| Crystal | Space group | Functional | Result |
|---|---|---|---|
| In4Cu3AgTe8 | P1 | DFT (r2SCAN) | slope of the VB edge energy vs. temperature at room temperature in a fixed cell -0.02 meV/K; zero-point renormalization of the valence band maximum at fixed lattice parameters 5 meV; valence band edge shift at room temperature (fixed lattice) -2 meV |
| WY6O12 | R-3 | DFT (r2SCAN) | CBM shift per unit temperature at room temperature excluding lattice expansion -0.40 meV/K; CBM ZPR (fixed lattice) -579 meV; CBM renormalization at room temperature without thermal expansion -656 meV |